First-principles data

compound; symmetry; theory; remark; result
AgGaP2Se4S2; C2, monoclinic; HSE06+D3; -; "average S nearest-neighbor distance 2.018 Å; average Se nearest-neighbor distance 2.193 Å"
Cu4Hf2Se5S; Pm; r2SCAN meta-GGA; -; "average S nearest-neighbor distance 2.245 Å; average Se nearest-neighbor distance 2.395 Å"
Cs4IrS4; C2/m, monoclinic; GGA-PBEsol; not the ground state; average S nearest-neighbor distance 2.298 Å
In4Al4Se7S; Pm; r²SCAN+rVV10; -; "average S nearest-neighbor distance 2.330 Å; average Se nearest-neighbor distance 2.357 Å"
TaSn3Te5SSe2; Pm, monoclinic; r²SCAN+rVV10; -; "average S nearest-neighbor distance 2.431 Å; average Te nearest-neighbor distance 2.875 Å"